Computed values

| Formula | Space group | System | Method | Result |
|---|---|---|---|---|
| discandium carbide | P-3m1 | neutral missing C atom, C-rich | r²SCAN | defect formation energy (no ionic relaxation) 1.99 eV; Δμ_tot 0.5 μB |
| Ir4Mn | I4/m | (101) face, terminated by a half layer of Mn over Ir | r²SCAN | μ_loc (topmost Mn atoms) 4.09 μB |